Computed values

r2SCAN run on a-InGaZnO4 (cooling rate 3 K/ps), Ga atom (bonded to 4 O; 3.61 Å from the defect) at an O vacancy (charge +2; the missing O was bonded to 3 In; nearest metals In at 1.9 Å, In at 2.3 Å, In at 2.3 Å, Ga at 3.0 Å and Ga at 3.5 Å) (remark: such values missed their lab check; a learned potential made the glass) finished: ⁷¹Ga quadrupolar coupling constant C_Q = -22.7 MHz, electric field gradient asymmetry parameter = 0.83